## Pd6Ba2SiAs (R-3m, no. 166)
GGA-PBEsol results
formation energy from the elements: -0.68 eV atom⁻¹

## (110)-oriented NiRh2Ge surface (Fm-3m, no. 225), 8.3 Å film
vdW-DF-C09 results
remark: doubtful: it includes the strain energy of another functional's geometry
specific surface energy: 2.09 J/m^2